Calculations on a defect pair of F at an interstitial site and substitutional Pt in silicon-I (spin-polarized, total moment 0 μB at charge state +1 and 1 μB at charge state 0, not the lowest-energy structure but a metastable one at charge state 0) with DD-r2SCAN (remark: it has rearranged away from the named sites; such values missed their lab check) yield an energy released on relaxing charge state +1 from the equilibrium geometry of charge state 0 to its own of 0.08 eV, a Huang–Rhys factor in charge state +1, starting from the geometry of charge state 0 of 5.4, an effective mode energy in charge state +1, one-dimensional +1/0 configuration coordinate of 15 meV, an energy released on relaxing charge state 0 from the equilibrium geometry of charge state +1 to its own of 0.07 eV, a Huang–Rhys factor in charge state 0, starting from the geometry of charge state +1 of 5.1 and an effective mode energy in charge state 0, one-dimensional +1/0 configuration coordinate of 14 meV.